When Zn in place of one Al atom 1.1 Å below the Al-terminated Al3Ta(110) surface is calculated with r2SCAN+rVV10 on rescaled rev-vdW-DF2 geometries (remark: the same calculation in rev-vdW-DF2 missed its lab check on pure metals), the Zn_Al defect formation energy with chemical potentials from solid Zn and solid Al is 0.53 eV and the segregation energy E_seg with respect to the same type of site at a depth of 4.0 Å (negative if this site is favoured) is 0.16 eV.